{"formula": "Ir self-diffusion along the Σ7 (321)[-111] symmetric tilt grain boundary in fcc Ir", "xc": "DFT (PBEsol)", "remark": "the same calculation in r2SCAN missed its lab check", "diffusion barrier of the Ir vacancy along [-111] [eV]": 0.67, "diffusion barrier of the Ir vacancy along [1-45] [eV]": 1.35, "E_m(Ir_i) along [-111], self-interstitial [eV]": 1.35, "E_m(Ir_i) along [1-45], self-interstitial [eV]": 1.76}
{"formula": "β-Ga2O3", "sg": "C2/m", "case": "substitutional Ta on the Ga site, octahedrally coordinated Ga site, q = +2, defect density 1e20 cm⁻³, without phonon-carrier scattering, orientation-averaged", "xc": "PBEsol (partly with r²SCAN force constants) + T-matrix and Boltzmann transport", "remark": "the same calculation in r2SCAN missed its lab check on dopants that give free carriers; the defect's scattering is probably a little low", "lattice thermal conductivity at 300 K with defect scattering from force-constant changes only [W m⁻¹ K⁻¹]": 14.2}
{"formula": "RuAl", "sg": "Pm-3m", "case": "interstitial N, under 1 bar each of NH3 and H2, if no compound forms", "xc": "DFT (r2SCAN)", "remark": "not checked against measurements", "log10 of the equilibrium concentration of dissolved N in atoms per host atom at 100 °C": -13.8, "log10 of the equilibrium concentration of dissolved N in atoms per host atom at 400 °C": -7.0, "log10 of the equilibrium concentration of dissolved N in atoms per host atom at 800 °C": -3.7}
{"formula": "gas-phase ligand exchange Pt(MeCp)(CH3)3 + SiH3N(CH3)2 → Pt(N(CH3)2)(MeCp)(CH3)2 + SiH3CH3", "xc": "ωB97M-V//ωB97X-D3(BJ)", "remark": "not checked against measurements", "singlet TS enthalpy relative to isolated reactants (T = 298 K) [kJ mol⁻¹]": 178.6}
{"formula": "gas-phase dissociation SnEt3Cl → SnEt3 + Cl", "xc": "B2GP-PLYP-D3(BJ)//ωB97X-D3(BJ)", "remark": "not checked against measurements", "0 K bond dissociation energy [eV]": 4.27}
{"formula": "Sb single atom on pristine 1T-phase PtS2 monolayer, free-standing", "case": "adsorbed state, 48-atom supercell of the sheet", "xc": "r²SCAN+rVV10", "HOMO level, with the atom-side vacuum level as zero [eV]": -5.62, "lowest unoccupied level relative to vacuum on the atom side [eV]": -4.95}
{"formula": "interface-adjacent H interstitial in the Al2O3/GaN(0001) heterostructure", "case": "0.8 Å into the GaN from interface 2, the N face, (000-1), of GaN against Al2O3, bonded to 1 N at charge +1, bonded to 3 Al at charge -1, Fermi level at the VBM of GaN, against H2 molecules", "xc": "hybrid DFT (HSE06)", "remark": "one site in one model; its depth differs with its charge; not checked against measurements", "defect formation energy in charge state -1 [eV]": 3.88}
{"formula": "amorphous InGaZnO4 of low density (5.24 g/cm³)", "case": "O atom (bonded to 2 In and 1 Ga; 2.55 Å from the defect) at an O vacancy holding one H (charge +1; as H on metal; the missing O was bonded to 1 In and 2 Zn; nearest metals Zn at 1.8 Å, In at 2.2 Å, Zn at 2.9 Å, Ga at 3.1 Å and Ga at 3.2 Å)", "xc": "HSE06 on r²SCAN geometries", "remark": "such values missed their lab check; a learned potential made the glass", "electric quadrupole coupling constant C_Q of the O-17 nucleus [MHz]": 4.19}
{"formula": "the gas-phase protolysis WH2Cp2 + CH3OH → WH2(CH3O)Cp + CpH", "xc": "PBE0-D3(BJ)//ωB97X-D3(BJ)", "remark": "the same calculation in ωB97M-V missed its lab check on activation energies; part of the path wasn't followed, so the barrier may be higher", "singlet TS enthalpy relative to isolated reactants (T = 298 K) [kJ mol⁻¹]": 135.9}
{"formula": "m-ZrO2", "case": "defect pair of an O-site vacancy and substitutional C on the O site, charge -1, spin 1/2, on the O site with 4 Zr at a mean 2.21 Å and the O site with 3 Zr at a mean 2.09 Å, about C1 symmetry, nucleus: Zr with 5 O at 2.07 to 2.32 Å and 1 C at 2.10 Å, 3.47 Å from the atom with the most spin", "xc": "PBEsol on HSE06 geometries", "remark": "hardly checked against measurements for such a metal; much of the isotropic part may be the PAW potential's error; the isotropic part is numerically unsure by about 3 MHz; the orbital term is left out, and may be large; the isotropic part lacks core polarization", "isotropic hyperfine parameter a for zirconium-91 [MHz]": -8.45}
{"formula": "Ti2N", "sg": "P42/mnm", "case": "substitutional Mn on the N site, chemical potentials bounded by the elemental phases or spontaneous vacancy formation, competing compounds not considered", "xc": "DFT (r2SCAN)", "remark": "not checked against measurements", "solution energy of Mn under Ti-rich conditions, relative to bulk Mn [eV]": 2.65, "solution energy of Mn under N-rich conditions, relative to bulk Mn [eV]": 7.05}
{"formula": "the gas-phase dissociative ionization e⁻ + Ru(allyl)2(cod) → Ru(allyl)2⁺ + cod + 2 e⁻", "case": "cod: 1,5-cyclooctadiene", "xc": "PBE0-D3(BJ)//ωB97X-D3(BJ)", "remark": "not checked against measurements", "thermochemical threshold at 0 K [eV]": 8.83}